Ga2S2Se (Imm2, no. 44), under biaxial strain of +1.2% in the (100) plane / PBE / a-axis lattice constant: 3.744 Å / lattice parameter b: 11.77 Å / unit-cell parameter c: 5.563 Å / mass per unit volume: 3.828 g/cc / mean NN distance: 2.370 Å / shortest Ga–neighbor distance in the first coordination shell: 2.369 Å